crystal & case & theory & remark & core-level Hf 4f7/2 binding-energy shift (relative to the substrate's own line) [eV] & initial-state part of the Hf 4f7/2 shift (relative to the substrate's own line) [eV] & final-state (screening) part of the Hf 4f7/2 shift (relative to the substrate's own line) [eV] \\
\hline
hydroxylated (-111) surface of monoclinic HfO$_2$ with 2.3 terminal and 2.3 bridging OH groups per nm² & surface Hf atom (bonded to 7 O; 1.8 Å below the adsorbate-free surface's top heavy atom) beside reacted BuPO3H2 (split into C4H10O3P (on Hf) and H (on O)), surface concentration Γ = 0.76 nm⁻² & r2SCAN ΔSCF on r2SCAN+rVV10 geometries & its lab check passed, but had no case like this; other products may be lower; less sure for a transition metal in a compound & 0.14 & 0.04 & 0.10 \\